When Sn5Ge3O8 in #25 is calculated with rev-vdW-DF2, the E_form is -1.36 eV per atom.

When YScSn in #129 is calculated with GGA-PBEsol, the E_form is -0.71 eV per atom.

We ran HSE on HfNb2TiO8 in #35 (remark: doubtful: it includes the strain energy of another functional's geometry) and found that its E_form is -2.97 eV per atom.

When In6N2AsPSb2 in #8 is calculated with r²SCAN, the E_form is 0.04 eV per atom.

We ran GGA-PBEsol on AgAlSiTeSe3 in #1 and found that its E_form is -0.42 eV per atom.

We ran r²SCAN on FeCo5Pt4 in Amm2 and found that its E_form is -0.06 eV per atom.

When Mg2GeSiN4 in #31 is calculated with HSE, the E_form is -0.89 eV per atom.

When wurtzite InSb is calculated with r²SCAN, the E_form is -0.23 eV per atom. In experiments on InSb (zincblende, F-43m), the formation enthalpy is -30.5 kJ/mol, or -0.158 eV/atom (300 K).

We ran MACE-MPA-0 (machine-learned potential) on Zr2TiIr2In3 in #38 and found that its E_form is -0.56 eV per atom.

We ran r²SCAN on MgNbCo2 in #123 (remark: doubtful: it includes the strain energy of another functional's geometry) and found that its E_form is -0.03 eV per atom.

When MgCd4O5 in #82 is calculated with HSE (remark: doubtful: it includes the strain energy of another functional's geometry), the E_form is -1.36 eV per atom.

We ran r2SCAN-L on Ag4AlGa in #150 (remark: doubtful: it includes the strain energy of another functional's geometry) and found that its E_form is -0.01 eV per atom.

When Mg3Zn4Se7 in #160 is calculated with r2SCAN+rVV10, the E_form is -1.08 eV per atom.

We ran HSE on Ba6NiAu in #163 (remark: doubtful: it includes the strain energy of another functional's geometry) and found that its E_form is -0.20 eV per atom.

When a sheet of SnZnS2 in #8 (1 layer) is calculated with r2SCAN+D3(BJ), the E_form is -0.50 eV per atom.

When HfGe2BiO8 in I-4m2 is calculated with r²SCAN, the E_form is -2.07 eV per atom.